DFT results

a-HfO2 functionalized with OH at 6.7 groups/nm², N atom (bonded to 2 C and Si) of intact adsorbed SiMe2(NMe2)2, coverage 0.84 × 10¹⁴ cm⁻²
functional: HSE06 ΔSCF on r2SCAN+rVV10 geometries
remark: its lab check passed, but had no case like this; one small patch, and a learned potential made the glass
core-level N 1s binding energy (from the vacuum level of the adsorbate-free surface, calibrated to one measured line): 403.28 eV

the gas-phase dissociation WF2Cl2⁻ → WF2Cl + Cl⁻
functional: ωB97M-V//ωB97X-D3(BJ)
remark: not checked against measurements
dissociation energy at 0 K: 2.76 eV

clean (0001) facet of Ru, reaction Ru(cymene)(chd) → C16H21Ru* + H* (by C-H scission; Ru(cymene)(chd) = (1,3-cyclohexadiene)(p-cymene)ruthenium) at a full inhibitor layer of acetylacetone (enol) (bound by Hacac → C5H7O2* + ½ H2; 2.5 per nm²), 1.57 nm² supercell, gas pressure 10 Pa
functional: transition-state theory on rev-vdW-DF2//r2SCAN+rVV10
remark: not checked against measurements; a by-product's leaving isn't counted; a spectator ligand has slipped on or left its metal; assumes that the H is carried off; other bonds change too; the inhibitors move aside, over an unknown barrier; with estimated vibrations
log10 of the net rate per site in s⁻¹, ignoring competing reactions (150 °C): -14.3
log10 of the net rate per site in s⁻¹, ignoring competing reactions (250 °C): -12.1
log10 of the net rate per site in s⁻¹, ignoring competing reactions (350 °C): -10.6

interstitial H in a non-crystalline In-Ga-Zn mixed oxide (In:Ga:Zn = 3:1:1 by moles of metal), simulation cell of 168 atoms, sample ID 2
functional: HSE06 hybrid DFT
remark: a learned potential made the glass; not checked against measurements; the RPA puts such levels lower in energy
transition level below conduction band (+1/-1, between each charge's most stable site, counting only the hydride at -1): -1.09 eV

IGZO (P2/m, No. 10), O_{i}–W_{In} pair, cation-ordered cell, minimum-energy defect configuration for every charge state
functional: HSE06 hybrid DFT
remark: not checked against measurements
relaxation volume (charge +1, Fermi level at the valence band top): 9.7 Å³
relaxation volume (charge +1, Fermi level at the conduction band bottom): 13.4 Å³
slope of the formation energy with tensile biaxial strain in the (001) plane (charge +1, Fermi level at the valence band top): 59 meV/%
slope of the formation energy with tensile strain under uniaxial stress along [100] (charge +1, Fermi level at the valence band top): -56 meV/%

Si(111), with one H on each top Si atom, after adsorbing 1.7 HF per nm², 1.15 nm² cell
functional: r2SCAN+rVV10
remark: a rebuilt layer, which a real surface needn't reach
mean Bader charge before the modification (surface Si bonded to 1 H of the added atoms): -0.01 e
mean Bader charge after the modification (surface Si bonded to 1 H of the added atoms): 0.69 e
mean length of the intact back bonds to Si before the modification (surface Si bonded to 1 H of the added atoms): 2.348 Å
mean length of the intact back bonds to Si after the modification (surface Si bonded to 1 H of the added atoms): 2.331 Å

IrOF⁺ formation from gaseous IrO2F⁺ by neutral loss of O
functional: ωB97M-V//ωB97X-D3(BJ)
remark: not checked against measurements; unsure, as CCSD(T) disagrees
dissociation energy at 0 K: 3.71 eV

α-aluminum oxide, V_{Al}, charge +1, spin 1, about C1 symmetry, nucleus: O with 4 Al at 1.86 to 1.99 Å, 2.3 Å from the atom with the most spin
functional: r2SCAN on HSE06 geometries
remark: the state is in doubt; in a test radical the isotropic part was over 25% off the all-electron value
isotropic ¹⁷O hyperfine coupling a: -15.3 MHz
axial ¹⁷O hyperfine coupling b (A∥ = a + 2b): -11.2 MHz

amorphous Si3N4, surface groups: 4.3 NH2/nm² + 4.3 NH/nm², reaction [C2H3O2]* + Ru(EtCp)(NC4H4) → EtCp* + [C2H3O2]Ru(NC4H4) (Ru(EtCp)(NC4H4) = (ethylcyclopentadienyl)(pyrrolyl)ruthenium) at a full inhibitor layer of acetic acid (bound by AcOH + NH2* → C2H3O2* + NH3; 4.3 per nm²), less one molecule per cell,, 1.16 nm² supercell, gas pressure 10 Pa
functional: transition-state theory on HSE06-D3(BJ)//r2SCAN+rVV10
remark: not checked against measurements; from a constrained structure, not a true saddle; its edge-sharing tetrahedra may be unusually reactive; one patch of a glass that a learned potential made; the slab has a lower form; with estimated vibrations
log10 of the rate constant of the reaction from the adsorbed state in s⁻¹ (250 °C): -39.0

Ba-doped monoclinic HfO2 (P21/c) with Ba on 3.12% of cation sites and charge-compensating vacancies on 1.56% of O sites, on a (111) polar-phase template at 0% epitaxial strain, in its own energetically favored orientation, one Hf31BaO63 quasirandom configuration
functional: DFT-LDA
remark: not checked against measurements; the monoclinic phase is strongly distorted
shortest edge of the pseudocubic cell: 5.037 Å
middle edge of the pseudocubic cell: 5.117 Å
longest edge of the pseudocubic cell: 5.349 Å

4H-silicon carbide (P6_3mc, No. 186), V_{Si}–F_{C} pair, 4H polytype, charge 0, spin 1/2, on the hexagonal site of C and the quasi-cubic site of Si, about C1 symmetry, nucleus: C with 3 Si at 1.83 Å, with the most spin
functional: DD-PBE0 on HSE06 geometries
isotropic ¹³C hyperfine coupling a: 98.5 MHz
axial ¹³C hyperfine coupling b (A∥ = a + 2b): 50.4 MHz
net spin on the atom (in its Voronoi cell): 0.572 electrons

Co substituting for Al at the Σ3 (111)[1-10] symmetric tilt grain boundary in CsCl-type NiAl, one solute atom per 0.57 nm²
functional: r2SCAN meta-GGA
remark: not checked against measurements
segregation energy from a substitutional site in bulk NiAl (negative if bound) (most stable site): -0.07 eV